Simulation summary

We ran CCSD(T)//ωB97X-D3(BJ) on the gas-phase dissociative electron attachment e⁻ + TaCl(NMe2) → Ta(NMe2) + Cl⁻ (remark: not checked against measurements; a ground state's spin is unsure) and found that its thermochemical reaction threshold ΔE(0 K) is 1.49 eV.
When the gas-phase ion-pair formation e⁻ + MeOCH2CH2OMe → CH3OCH2CH2O⁺ (as loosely held pieces) + CH3⁻ + e⁻ (parent molecule: 1,2-dimethoxyethane) is calculated with CCSD(T)//ωB97X-D3(BJ) (remark: not checked against measurements), the thermochemical reaction threshold ΔE(0 K) is 9.03 eV.
We ran CCSD(T)//ωB97X-D3(BJ) on OH⁻ formation from gaseous ZrO(OH) by electron-induced ion-pair dissociation, leaving ZrO⁺ (remark: not checked against measurements) and found that its thermochemical reaction threshold ΔE(0 K) is 10.22 eV.
When the gas-phase dissociative ionization e⁻ + Si(OMe)4 → Si(OMe)3⁺ + OCH3 + 2 e⁻ is calculated with r2SCAN-D4//ωB97X-D3(BJ) (remark: not checked against measurements), the thermochemical reaction threshold ΔE(0 K) is 11.17 eV.
We ran PBE0-D3(BJ)//ωB97X-D3(BJ) on the gas-phase dissociative ionization e⁻ + Ru(allyl)Cl(CO)3 → Ru(allyl)Cl(CO)2 + CO⁺ + 2 e⁻ (remark: not checked against measurements) and found that its thermochemical reaction threshold ΔE(0 K) is 15.60 eV.
We ran CCSD(T)//ωB97X-D3(BJ) on the reaction HfHF(g) + e⁻ → HfH(g) + F⁻(g) (remark: not checked against measurements) and found that its thermochemical reaction threshold ΔE(0 K) is 3.43 eV.
We ran CCSD(T)//ωB97X-D3(BJ) on the gas-phase ion-pair formation e⁻ + CoMe2 → CoMe⁺ + CH3⁻ + e⁻ (remark: not checked against measurements) and found that its thermochemical reaction threshold ΔE(0 K) is 9.68 eV.
When the gas-phase ion-pair dissociation e⁻ + LaBr₂ → LaBr⁺ + Br⁻ + e⁻ is calculated with r2SCAN-D4//ωB97X-D3(BJ) (remark: not checked against measurements), the thermochemical reaction threshold ΔE(0 K) is 6.98 eV.
We ran r2SCAN-D4//ωB97X-D3(BJ) on the gas-phase dissociative ionization e⁻ + MoCp2(OH) → MoCp(OH)⁺ + Cp + 2 e⁻ (remark: not checked against measurements) and found that its thermochemical reaction threshold ΔE(0 K) is 9.14 eV.
We ran PBE0-D3(BJ)//ωB97X-D3(BJ) on the gas-phase dissociative ionization e⁻ + Cu(CNMe) → Cu + CNMe⁺ + 2 e⁻ (CNMe: methyl isocyanide) (remark: not checked against measurements) and found that its thermochemical reaction threshold ΔE(0 K) is 11.93 eV.
We ran ωB97M-V//ωB97X-D3(BJ) on the gas-phase ion-pair formation e⁻ + BMe(NEt2) → B(NEt2)⁺ + CH3⁻ + e⁻ (remark: not checked against measurements) and found that its thermochemical reaction threshold ΔE(0 K) is 10.78 eV.
When the gas-phase ion-pair formation e⁻ + SiBr(NMe2)2 → Si(NMe2)2⁺ + Br⁻ + e⁻ is calculated with ωB97M-V//ωB97X-D3(BJ) (remark: not checked against measurements), the thermochemical reaction threshold ΔE(0 K) is 6.38 eV.
We ran r2SCAN-D4//ωB97X-D3(BJ) on the gas-phase dissociative electron attachment e⁻ + HfF(NMe2)2 → HfF(NMe2) + NMe2⁻ (remark: not checked against measurements) and found that its thermochemical reaction threshold ΔE(0 K) is 3.69 eV.
We ran B2GP-PLYP-D3(BJ)//ωB97X-D3(BJ) on the SiH₂Br⁻ + Br dissociation channel of electron attachment to an isolated SiH₂Br₂ molecule (remark: not checked against measurements) and found that its thermochemical reaction threshold ΔE(0 K) is 1.99 eV.
When the electron-induced cleavage of a free RuF₂(CO) molecule into neutral RuF₂, the CO⁺ fragment ion and 2 outgoing electrons is calculated with B2GP-PLYP-D3(BJ)//ωB97X-D3(BJ) (remark: not checked against measurements), the thermochemical reaction threshold ΔE(0 K) is 15.08 eV.
When the gas-phase dissociative electron attachment e⁻ + tBuCHO → CH3C(CH2)(CH3)CHO⁻ (rearranged) + H (parent molecule: 2,2-dimethylpropanal) is calculated with CCSD(T)//ωB97X-D3(BJ) (remark: not checked against measurements), the thermochemical reaction threshold ΔE(0 K) is 3.28 eV.
We ran ωB97M-V//ωB97X-D3(BJ) on the Hf(CF₃)Cl₂⁻ + Cl dissociation channel of electron attachment to an isolated Hf(CF₃)Cl₃ molecule (remark: not checked against measurements; spin-contaminated) and found that its thermochemical reaction threshold ΔE(0 K) is 3.77 eV.
We ran CCSD(T)//ωB97X-D3(BJ) on the WClBr₂⁻ + Br dissociation channel of electron attachment to an isolated WClBr₃ molecule (remark: not checked against measurements) and found that its thermochemical reaction threshold ΔE(0 K) is 1.14 eV.
When the gas-phase reaction e + IrBr → Ir⁺ + Br + 2e is calculated with r2SCAN-D4//ωB97X-D3(BJ) (remark: not checked against measurements; includes a large, rough spin-orbit shift; a ground state's spin is unsure), the thermochemical reaction threshold ΔE(0 K) is 12.08 eV.
We ran B2GP-PLYP-D3(BJ)//ωB97X-D3(BJ) on the gas-phase dissociative ionization e⁻ + Mo(C6H6)(CO)2 → Mo(CO)2⁺ + C6H6 + 2 e⁻ (remark: not checked against measurements) and found that its thermochemical reaction threshold ΔE(0 K) is 10.41 eV.
When the gas-phase dissociative electron attachment e⁻ + SnMe3Ph → SnMe3 + Ph⁻ is calculated with r2SCAN-D4//ωB97X-D3(BJ) (remark: not checked against measurements), the thermochemical reaction threshold ΔE(0 K) is 2.24 eV.
We ran B2GP-PLYP-D3(BJ)//ωB97X-D3(BJ) on gas-phase dissociative attachment (e + HCNH → CH + NH⁻) (parent molecule: iminomethyl radical) (remark: not checked against measurements) and found that its thermochemical reaction threshold ΔE(0 K) is 6.72 eV.
We ran B2GP-PLYP-D3(BJ)//ωB97X-D3(BJ) on the gas-phase dissociative electron attachment e⁻ + SbH2(SiMe3) → SbH2⁻ + SiMe3 (remark: not checked against measurements) and found that its thermochemical reaction threshold ΔE(0 K) is 1.37 eV.
When the process MoF(g) + e⁻ → Mo(g) + F⁺(g) + 2e⁻ is calculated with r2SCAN-D4//ωB97X-D3(BJ) (remark: not checked against measurements), the thermochemical reaction threshold ΔE(0 K) is 22.35 eV.